Simulation summary

Calculations on C hopping along Si⁰-Si³⁺-O at a Si(111)/SiO2 interface, model A (entry 55: Si-Si 2.34 Å, Si-O-Si 143°) at -10.0% strain with PET-MAD (a learned potential) yield an energy change in the hop of 1.65 eV and a migration barrier of 1.65 eV. Calculations on P migrating along the Si³⁺–O–Si³⁺ bridge at the Si(001)/SiO2 interface (model B, site 6, ∠Si–O–Si = 137°) with PET-MAD (a learned potential) yield an energy change in the hop of -0.127 eV and a migration barrier of 0.207 eV. With PET-MAD (a learned potential), we obtain for tellurium diffusing by the Si(0)-Si(III)-O route at the boundary between (110)-oriented silicon and SiO2 (model D, entry 49, 2.41 Å Si-Si bond, 145° Si-O-Si angle) an energy change in the hop of 3.32 eV and a migration barrier of 3.78 eV. Calculations on As hopping along Si⁰-Si²⁺-O at a Si(001)/SiO2 interface, model A (entry 34: Si-Si 2.38 Å, Si-O-Si 142°) with PET-MAD (a learned potential) yield an energy change in the hop of 0.931 eV and a migration barrier of 1.65 eV. Calculations on Si hopping along O-Si⁴⁺-O in amorphous SiO2, model E (around 33: Si-O-Si 121° and 164°) with PET-MAD (a learned potential) yield an energy change in the hop of 1.54 eV and a migration barrier of 1.96 eV. Calculations on the hop of sulfur along the 132° Si(II)–O–Si(III) linkage (site 4) in Si(110)/SiO2 interface model C with PET-MAD (a learned potential) yield an energy change in the hop of -0.204 eV and a migration barrier of 0.00256 eV. Calculations on nitrogen migrating along Si⁰-Si²⁺-O (entry 35, with 2.42 Å Si-Si bond and 145° Si-O-Si angle) at the model B interface between (001) silicon and SiO2 at a strain of -1.2% with PET-MAD (a learned potential) yield an energy change in the hop of 4.00 eV and a migration barrier of 4.86 eV. Calculations on O migration along the O-Si⁴⁺-O path in a-SiO2 (model A, site 10, Si-O-Si angles 123° and 134°) with PET-MAD (a learned potential) yield an energy change in the hop of 0.000854 eV and a migration barrier of 1.72 eV. Calculations on B hopping along Ge(for Si⁰)-Ge(for Si¹⁺)-O at a Si(110)/SiO2 interface, model A (entry 77: Si-Si 2.39 Å, Si-O-Si 164°) with PET-MAD (a learned potential) yield an energy change in the hop of -2.27 eV and a migration barrier of 1.19 eV. Calculations on N migration along the CH2–Si⁴⁺–CH2 path (each CH2 replacing O) at the Si(110)/SiO2 interface under -1.2% strain (model A, around site 30, Si–O–Si angles of 143° and 138°) with PET-MAD (a learned potential) yield an energy change in the hop of 0.360 eV and a migration barrier of 3.93 eV. With PET-MAD (a learned potential), we obtain for Si hopping along Si⁰-C(for Si³⁺)-O at a Si(111)/SiO2 interface, model A (entry 46: Si-Si 2.34 Å, Si-O-Si 142°) at +1.4% strain an energy change in the hop of -0.828 eV and a migration barrier of 0 eV. Calculations on the Si³⁺→O→Ge_Si migration path of Sb at the (001) Si–SiO2 interface (structure B, Ge at the Si⁴⁺ position, across #10, θ(Si-O-Si) = 138°) with PET-MAD (a learned potential) yield an energy change in the hop of -1.24 eV and a migration barrier of 0.314 eV. Calculations on Al hopping along Ge(for Si³⁺)-O-Si⁴⁺ at a Si(111)/SiO2 interface, model A (across 40: Si-O-Si 159°) at -1.0% strain with PET-MAD (a learned potential) yield an energy change in the hop of 1.68 eV and a migration barrier of 2.08 eV. Calculations on the Si⁰–Si²⁺–O diffusion pathway for germanium at the interface between (001) silicon and SiO2 (model A, entry 3: Si–Si = 2.40 Å, Si–O–Si = 126°) subjected to +2.0% strain with PET-MAD (a learned potential) yield an energy change in the hop of -0.237 eV and a migration barrier of 0.681 eV. With PET-MAD (a learned potential), we obtain for a single thallium atom migrating along the O–Si⁴⁺–O linkage around site 30 (Si–O–Si angles 161° and 154°) at the model A Si(001)–SiO2 interface subjected to +5.5% strain an energy change in the hop of 0.0594 eV and a migration barrier of 0.25 eV. Calculations on N hopping along Si⁰-Ge(for Si³⁺)-CH2(for O) at a Si(110)/SiO2 interface, model A (entry 19: Si-Si 2.37 Å, Si-O-Si 139°) at +4.4% strain with PET-MAD (a learned potential) yield an energy change in the hop of 0.292 eV and a migration barrier of 3.33 eV.